DFT results

Q: What does r2SCAN+rVV10 give for the reaction Mo(C6H6)2 → C12H11Mo* + H* (by C-H scission) at a full inhibitor layer of aniline (bound by aniline → C6H6N* + ½ H2; 2.6 per nm²), less one molecule per cell, on Mo (110), bare (slab cell with a surface area of 1.54 nm²)?
A: The Bader charge of the reacting Mo atom at the transition state is 0.24 e, the Bader charge of the reacting C atom at the transition state is -0.41 e and the Bader charge of the reacting H atom at the transition state is -0.13 e.